| Formula | Symmetry | System | Functional | Remark | Result |
|---|---|---|---|---|---|
| barium strontium sulfide (BaSr2S3) | P-3m1 | - | PET-OMAD-S (machine-learned potential) | - | arithmetic mean of the Voigt and Reuss shear moduli 29.14 GPa; Young's modulus (Voigt–Reuss–Hill average) 72.54 GPa; elastic tensor component C11 82.29 GPa; elastic tensor component C12 25.09 GPa; elastic tensor component C13 33.23 GPa; elastic tensor component C33 78.79 GPa |
| L21 TaNi2Al | - | biaxial ε∥ = +1%, (001) plane | PET-MAD-S 1.6 (machine-learned potential) | - | mean atomic volume 13.1 Å³/atom |
| Zn5CdS2Se4 | P1 | - | r²SCAN | - | mean atomic volume 22.6 Å³/atom |
| Cd3ZnSeTe3 | R3m | (10-10)-plane biaxial strain: -2.25%, cell clamped out of plane | GGA-PBEsol | - | E(ε) − E(0) 10.79 meV atom⁻¹; average in-plane stress (tensile positive) -2.597 GPa |
| CrSeTe | P3m1 | - | MS2 | - | total magnetic moment per atom 0.83 Bohr magnetons per atom |
| BaSeBr | Immm | uniaxial strain ε = -4.5% along [010] | GGA-PBEsol | - | εs 7.6 |
| beryllium cadmium zinc selenide (BeCdZn2Se4) | Pmm2 | - | GGA-PBEsol | - | lowest zone-center optical phonon frequency (negative if imaginary) 45.18 cm⁻¹; mean electronic dielectric constant ε∞ 7.204; direction-averaged lattice contribution to the thermal conductivity at room temperature 7.697 W m-1 K-1; average lattice thermal conductivity of the isotopically pure crystal at room temperature 7.978 W m-1 K-1; long-wavelength refractive index n∞ averaged over polarisation directions 2.684 |
| La4N2O3 | C2/m | - | GGA-PBEsol | - | bulk elastic modulus 93 GPa |
| rubidium gold hydride (Rb2AuH5) | I4mm | biaxial ε∥ = +3.6%, (001) plane | mBJ | - | theoretical energy gap 2.80 eV |
| MgLu2O4 | Imma | - | r2SCAN+D3(BJ)-ATM | doubtful | hole effective mass (harmonic mean over directions) 1.720 mₑ |
| Zn3S2Se | R3m | - | DD-r2SCANH | - | theoretical min. direct gap 3.098 eV |
| yttrium nickel silicide (Y2NiSi) | Amm2 | - | HSE | - | electronic density of states near the Fermi level (within about 0.2 eV) 0.429 states/eV per atom; mean Fermi speed 3.338 10⁵ m/s; arithmetic mean of the Voigt and Reuss shear moduli 41.04 GPa; Young's modulus (Voigt–Reuss–Hill average) 105.0 GPa; Poisson's ratio (Voigt–Reuss–Hill average) 0.279; longitudinal wave velocity of the polycrystalline aggregate 5.102 km s⁻¹ |
| CaAl2Bi2 | R-3m | - | PET-OMAD-S (machine-learned potential) | - | formation energy from the elements -0.23 eV/atom |
| lithium silver indium telluride (LiAgIn2Te4) | I-4 | - | GGA-PBEsol | - | lowest zone-center optical phonon frequency (negative if imaginary) 33.78 cm⁻¹ |
| CaCo2SiGe | I4mm | - | optPBE-vdW | - | mean atomic volume 15.8 Å³/atom |
| zinc silver boride (Zn6Ag2B) | Fm-3m | - | GGA-PBEsol | doubtful | electronic density of states near the Fermi level (within about 0.2 eV) 0.365 states/eV per atom |